{"formula": "ZrCuSiAs-type LaZnAsO", "case": "conduction-band electrons", "xc": "r2SCAN + spin-orbit coupling", "remark": "The undoped crystal's own electrons and holes change the coefficient by 10 μV/K or more up to 10¹⁸ per cm³ at 900 K, and the second set's often at heavier doping and lower temperature too. Those values hang on the gap, and on giving electrons and holes the same relaxation time. r2SCAN usually makes a gap too narrow. HSE06 gives these bands a gap of 1.21 eV", "Seebeck coefficient at 600 K (doping 1e+18 per cm³) [μV/K]": -446, "Seebeck coefficient at 600 K (doping 1e+19 per cm³) [μV/K]": -253, "Seebeck coefficient at 600 K (doping 1e+20 per cm³) [μV/K]": -96}